InGaZnO4 in the amorphous phase, O atom (bonded to 2 In and 1 Ga; to 2 In, 1 Ga and 1 Zn without the defect; 3.46 Å from the defect) at interstitial H (charge -1; as a hydroxyl; nearest metals Zn at 2.3 Å, Ga at 2.3 Å, In at 2.6 Å, Ga at 2.7 Å and Ga at 3.2 Å) by LAK on r2SCAN geometries (remark: such values missed their lab check; a learned potential made the glass; it may ionize in a larger cell; metals trap two of the electrons, and in HSE06 such forms are almost never as stable as charge +1; includes a lasting rearrangement of the glass) => ¹⁷O quadrupolar coupling constant C_Q 4.26 MHz
In-Ga-Zn oxide (amorphous, 5:1:6 metal atomic ratio), O atom (bonded to 1 In and 2 Zn; 2.80 Å from the defect) at an O vacancy holding one H (charge +1; as H on metal; the missing O was bonded to 2 In and 2 Zn; nearest metals Zn at 1.9 Å, In at 2.0 Å, In at 2.2 Å, Zn at 2.4 Å and Zn at 3.0 Å) by HSE06 on r2SCAN geometries (remark: such values missed their lab check; a learned potential made the glass) => ¹⁷O quadrupolar coupling constant C_Q 3.88 MHz
indium gallium oxide (amorphous, 1 In per 1 Ga), O atom (bonded to 1 In and 2 Ga; 2.71 Å from the defect) at an O vacancy (charge +2; the missing O was bonded to 2 In and 1 Ga; nearest metals In at 2.1 Å, Ga at 2.5 Å, In at 2.6 Å, In at 3.2 Å and In at 3.3 Å) by HSE06 on r2SCAN geometries (remark: such values missed their lab check; a learned potential made the glass; includes a lasting rearrangement of the glass) => ¹⁷O quadrupolar coupling constant C_Q 5.19 MHz
In-Ga-Zn oxide (amorphous, 2:1:1 metal atomic ratio), O atom (bonded to 3 In and 1 Ga at 2.01 to 2.27 Å), undefected host, quenched structure no. 4 by HSE06 on r2SCAN geometries (remark: such values missed their lab check; a learned potential made the glass; the sign means little, as η is near 1) => ¹⁷O quadrupolar coupling constant C_Q -2.02 MHz
In-Ga-Zn oxide (amorphous, 1:3:6 metal atomic ratio), O atom (bonded to 1 Ga and 3 Zn; 3.80 Å from the defect) at interstitial H (charge +1; as a hydroxyl; nearest metals Zn at 2.4 Å, Zn at 2.5 Å, Zn at 2.5 Å, Zn at 2.6 Å and Ga at 2.8 Å) by HSE06 on r2SCAN geometries (remark: such values missed their lab check; a learned potential made the glass) => ¹⁷O quadrupolar coupling constant C_Q 2.67 MHz
amorphous In-Ga oxide (In:Ga = 3:1), O atom (bonded to 2 In and 1 Ga at 1.83 to 2.18 Å), defect-free, quenched sample 4 by r2SCAN with semicore states (remark: such values missed their lab check; a learned potential made the glass) => ¹⁷O quadrupolar coupling constant C_Q 3.39 MHz
In-Ga-Zn oxide (amorphous, 3:1:2 metal atomic ratio), O atom (bonded to 2 In and 1 Ga; 3.13 Å from the defect) at an O vacancy holding one H (charge +1; as H on metal; the missing O was bonded to 2 In and 2 Zn; nearest metals Zn at 1.8 Å, In at 2.1 Å, In at 2.5 Å, Zn at 2.6 Å and In at 3.1 Å) by LAK on r2SCAN geometries (remark: such values missed their lab check; a learned potential made the glass) => ¹⁷O quadrupolar coupling constant C_Q 5.00 MHz
amorphous In-Ga-Zn oxide (In:Ga:Zn = 1:1:2), O atom (neighbours Ga at 1.80 Å (which has 4 O), Zn at 1.87 Å (4 O), Zn at 1.96 Å (3 O); 2.47 Å from the defect) at an O vacancy holding one H (charge +1; as H on metal; the missing O was bonded to 1 In, 1 Ga and 2 Zn; nearest metals In at 2.0 Å, Zn at 2.3 Å, Zn at 2.4 Å, Ga at 2.7 Å and Zn at 3.5 Å) by DFT-r2SCAN (remark: such values missed their lab check; a learned potential made the glass; includes a lasting rearrangement of the glass) => ¹⁷O quadrupolar coupling constant C_Q 4.93 MHz, electric field gradient asymmetry parameter 0.47
In-Ga-Zn oxide (amorphous, 1:3:2 metal atomic ratio), O atom (bonded to 2 In and 1 Zn at 1.92 to 2.06 Å), undefected host, quenched structure no. 4 by LAK on r2SCAN geometries (remark: such values missed their lab check; a learned potential made the glass) => ¹⁷O quadrupolar coupling constant C_Q 5.77 MHz
amorphous In-Ga-Zn oxide (In:Ga:Zn = 4:2:3), O atom (bonded to 3 In; 3.71 Å from the defect) at an O vacancy (charge 0; the missing O was bonded to 1 In, 1 Ga and 1 Zn; nearest metals Ga at 1.6 Å, Zn at 1.7 Å, In at 2.3 Å, In at 3.0 Å and Zn at 3.1 Å) by LAK on r2SCAN geometries (remark: such values missed their lab check; a learned potential made the glass) => ¹⁷O quadrupolar coupling constant C_Q 3.66 MHz
In-Ga-Zn oxide (amorphous, 1:2:1 metal atomic ratio), O atom (bonded to 1 In, 2 Ga and 1 Zn; 3.22 Å from the defect) at an O vacancy (charge +2; the missing O was bonded to 1 Ga and 3 Zn; nearest metals Zn at 2.2 Å, Zn at 2.4 Å, Ga at 2.7 Å, Zn at 2.9 Å and In at 3.5 Å) by LAK on r2SCAN geometries (remark: such values missed their lab check; a learned potential made the glass) => ¹⁷O quadrupolar coupling constant C_Q 1.50 MHz
gallium zinc oxide (amorphous, 1 Ga per 1 Zn), O atom (bonded to 1 Ga and 3 Zn at 1.84 to 2.03 Å), undefected host, quenched structure no. 1 by DFT-r2SCAN (remark: such values missed their lab check; a learned potential made the glass) => ¹⁷O quadrupolar coupling constant C_Q 1.84 MHz, electric field gradient asymmetry parameter 0.85